MoCp(CO)2(NO) adsorbed on Mo(110) precovered with 4.6 NH per nm² (simulation cell of 1.75 nm² in the surface plane) was studied in rev-vdW-DF2 (remark: an adsorbed state may be short-lived), where its shortest bond from adsorbate Mo to surface Mo equals 2.70 Å, its shortest bond from adsorbate C to surface Mo equals 2.15 Å, its shortest bond from adsorbate O to surface Mo equals 2.06 Å, its shortest bond from adsorbate N to surface Mo equals 2.04 Å, its longest Mo-C bond length within the adsorbate equals 2.37 Å and its longest C-C bond length within the adsorbate equals 1.43 Å.